Computed values

According to HSE06 hybrid DFT, a Si atom (bonded to 1 O at 1.66 Å and 3 Si at 2.35 to 2.38 Å; 0.9 Å into the Si from the interface) in a stack of SiO2/Si(111) stack (structure 2) (remark: one small model of the interface) has an intrinsic-atomic-orbital (IAO) charge of Si (ground state) of 0.58 e.